DFT results

Crystal, System, Theory, Result
atomic H adsorbed on Al/Sc-terminated Al3Sc(111), -, rev-vdW-DF2, nearest-neighbour H_ads–Al_surf distance 1.89 angstrom; nearest-neighbour H_ads–Sc_surf distance 2.03 angstrom
H adatom on a bare Al(111) slab, 0.91 adsorbates per nm², vdW-DF2, "shortest interfacial H-Al bond, adsorbate H to substrate Al 1.81 angstrom"
atomic H adsorbed on Al-terminated θ-CuAl2(001) precovered with 8.2 CH3 per nm², 1.46 nm² cell, rev-vdW-DF2, nearest-neighbour H_ads–Al_surf distance 1.72 angstrom